* In$_{3}$Ir$_{2}$Hf$_{3}$ (P$\bar{6}$2m, no. 189): DFT-r2SCAN volume 19.6 A^3/atom
* AlCo$_{2}$Ge (Fm$\bar{3}$m, no. 225), (110) slab: BEEF-vdW, on RPBE's structures energy of adsorption E$_{ad}$ of oxygen at the BEEF-vdW level -0.49 eV
* CaC2-type barium acetylide: DFT-r2SCAN density 3.86 g cm⁻³, energy above the lowest-energy combination of other phases 51 meV atom⁻¹, E$_{coh}$ per atom 5.84 eV per atom; vs measured: density = 3.9 g/cm³ (X-ray density)
* LaHf2N3 (P-3m1), (10-13) surface: DFT-r2SCAN E$_{surf}$ 1.52 J m-2
* Rh$_{3}$Fe (I4/mmm, no. 139): DFT-r2SCAN (remark: the magnetic order is undecided) magnetization M 0.00 μB/atom
* Nb$_{8}$La$_{3}$O$_{24}$ (C2/m, no. 12): a learned potential, on slabs that it relaxed and DFT didn't mean surface energy γ of the equilibrium morphology (slabs relaxed by ML force field, not by DFT) 1.18 J m-2, Wulff area fraction of the main facet family from slabs relaxed with a machine-learning potential but not with DFT 25 %, Wulff shape flatness (MLIP-relaxed slabs, no DFT relaxation) 1.01, elongation of the Wulff construction from slabs optimized with a machine learning interatomic potential but not with DFT 1.04, Wulff shape sphericity (MLIP-relaxed slabs, no DFT relaxation) 0.93
* Y₃MnNi₈ (R3m): DFT-r2SCAN largest atomic magnetic moment 4.11 Bohr magnetons, magnetisation μ$_{0M}$ 0.37 T, absolute spin polarisation at the Fermi level 47 %, magnetic energy difference ΔE = E$_{other}$ − E$_{FM}$ (lowest-energy other order) 19 meV per magnetic atom
* Ag$_{3}$Pd$_{2}$Y$_{3}$ (Cmcm, no. 63): r2SCAN+rVV10 density 7.82 g cm⁻³, energy above the lowest-energy combination of other phases 40 meV atom⁻¹, E$_{coh}$ per atom 4.47 eV per atom, total density of states (TDOS) at E$_{F}$ 0.52 per eV per atom
* Sb$_{5}$Se$_{5}$S$_{2}$ (P1, no. 1), ($\bar{2}$21) slab: DFT-r2SCAN (remark: perhaps lowered by a distortion) E$_{surf}$ 0.13 J m-2
* Ag₂BeSiTe₄ (1 1 0) (I4̄): r2SCAN+rVV10 E$_{surf}$ 0.55 J m-2
* GeNbTe$_{6}$ (Pm, no. 6): r2SCAN+rVV10 volume 28.6 A^3/atom
* CeMnRuGe2 (I-4m2): DFT-r2SCAN ΔH$_{f}$ -0.65 eV per atom
* Ga3O3N (R-3m): DFT-r2SCAN ΔH$_{f}$ -1.61 eV per atom
* MnPt$_{2}$Si (Cmcm, no. 63): DFT-r2SCAN modulus of elasticity in shear 65 GPa, Young's modulus of elasticity 175 GPa
* ZnCdSi$_{2}$P$_{4}$ (I$\bar{4}$, no. 82), Li$_{\mathrm{Cd}}$: the study of a defect (r2SCAN, against HSE06's band edges) ΔE$_{f}$ of the defect at midgap under optimal growth conditions for its formation 0.32 eV
* BiBaAs$_{2}$ (C2/m, no. 12): r2SCAN+rVV10 density 6.75 g cm⁻³, energy above the lowest-energy combination of other phases 29 meV atom⁻¹, E$_{coh}$ per atom 3.44 eV per atom, total density of states (TDOS) at E$_{F}$ 0.11 per eV per atom
* B27 titanium monosilicide, dilute-limit Pd incorporation: DFT-r2SCAN solution energy of Pd on the Si site 0.63 eV, ΔH$_{sol}$(Pd on Si site) at saturation 1.65 eV, volume change per Pd atom substituting for Si 6.3 Å^3
* CdTl$_{2}$GeTe$_{4}$ (I$\bar{4}$2m, no. 121), (110) slab: DFT-r2SCAN ionization potential 4.60 eV
* MoCr$_{2}$Ba$_{3}$O$_{9}$ (P6$_{3}$/mmc, no. 194): DFT-r2SCAN ΔH$_{f}$ -2.78 eV per atom
* CuSb (P6$_{3}$/mmc, no. 194), (10$\bar{1}$0) slab: DFT-r2SCAN E$_{surf}$ 0.44 J m-2
* Pt$_{2}$Te (P6$_{3}$/mmc, no. 194), S$_{\mathrm{i}}$: DFT-r2SCAN lattice volume expansion due to a single sulfur interstitial 27.4 Å^3, ΔM$_{tot}$ of the cell on adding one S atom 0.00 Bohr magnetons
* LuBi17In6O36 (P1), (101) surface: DFT-r2SCAN E$_{surf}$ 0.42 J m-2
* In$_{2}$AsS (P4/mmm, no. 123): r2SCAN+rVV10 {001} Wulff area fraction 16 %
* MoTa$_{8}$Zn$_{7}$O$_{28}$ (P1, no. 1): DFT-HSE06 calculated VBM–CBM gap 1.45 eV